* Y3MnO6 in Cmc21, orthorhombic: r²SCAN+U band gap pressure coefficient 10.2 meV/GPa, computed hydrostatic deformation potential of the gap (dE_g/dlnV) -1.51 eV, computed rate of change of the minimum vertical gap with the natural logarithm of volume -2.04 eV, volume scaling exponent of the magnetic moment 0.19, B 149 GPa
* NbNi2TeSe2 in P21/m: r²SCAN+rVV10 principal EFG component Vzz at the Nb site -4.38 ×10²¹ V/m², EFG asymmetry parameter η at the Nb site 0.19, Nb NQCC (absolute value) 33.9 MHz, highest ν_NQR(Nb) 5.63 MHz, principal EFG component Vzz at the Te site -14.6 ×10²¹ V/m², EFG asymmetry parameter η at the Te site 0.53
* Zr2Se in P4/nmm, tetragonal: r2SCAN imaginary dielectric function ε2 (interband only) at 3 eV 10, imaginary dielectric function ε2 (interband only) at 5 eV 8.9
* CuNb4Se8 in C2/m, monoclinic: r²SCAN+rVV10 cell volume per atom 20.5 Å³/atom
* TiPd3 in P63/mmc, hexagonal: r2SCAN bare conduction-electron plasma energy Ep 2.84 eV, lowest of the three principal unscreened plasma energies 2.71 eV, lowest bulk plasmon energy 9.50 eV, solar absorptivity of the opaque material 38 %, VLT (10 nm film) 11 %, hyperbolic window width 0.00 eV
* BaCuAs2O7 in P21/c: r²SCAN+U cell volume per atom 14.6 Å³/atom
* Mg3Ni2CuIn3 in P-62m: r2SCAN Ni 3d partial density of states at the Fermi level per eV per Ni atom 0.34, Cu 3d partial density of states at the Fermi level per eV per Cu atom 0.036, In 5s partial density of states at the Fermi level per eV per In atom 0.046, In 5p partial density of states at the Fermi level per eV per In atom 0.34
* Rb2Ce2S5 in Cmce, orthorhombic: r²SCAN+rVV10 energy above hull (E_hull) 34 meV per atom, cohesive energy (E_coh) 4.75 eV/atom, calculated density 4.29 g/cm^3
* dysprosium chromate in I4122, tetragonal: r²SCAN+U Curie point with 4f moments omitted 43 K, MFA critical temperature neglecting the 4f magnetic moments 60 K, θCW without 4f moments 60 K, magnon bandwidth 60 meV, magnon stiffness 93 meV Å², micromagnetic exchange constant 0.47 pJ/m
* LiPb2Br6 in Pnnm, orthorhombic: r²SCAN+rVV10 mean atoms-in-molecules (AIM) basin volume for Li 3.9 Å³, mean atoms-in-molecules (AIM) basin volume for Pb 23.5 Å³, mean atoms-in-molecules (AIM) basin volume for Br 38.6 Å³
* Ta2Rh5Ge in Pbam: r2SCAN formation energy from the elements -0.62 eV/atom
* VPdPt14 in P4/mmm, tetragonal: r2SCAN DOS at the Fermi level 1.37 per eV per atom